Task: estimate the PBEsol on HSE06 bands+SOC result for zincite (zinc monoxide) (under 4 GPa pressure).
Answer: directionally averaged electron mobility at 300 K 285.8 cm² V⁻¹ s⁻¹, ab-plane electron mobility μe at T = 300 K 310.7 cm² V⁻¹ s⁻¹ and mobility of electrons parallel to the c axis at T = 300 K 236.0 cm² V⁻¹ s⁻¹
Measurements on ZnO (P63mc) find an electron mobility of 190 cm²/(V s) (single crystal, 9e+16 carriers per cm³, 298 K, Hall mobility, n-type, van der Pauw). Measurements on ZnO (hexagonal, P63mc) find an electron mobility of 167 cm²/(V s) (single crystal, 9.3e+16 carriers per cm³, along c, Hall mobility, hydrothermal, n-type). Measurements on ZnO (wurtzite, P63mc) at ambient pressure find an electron mobility of 150 cm²/(V s) (single crystal, in the basal plane, 300 K, Hall mobility).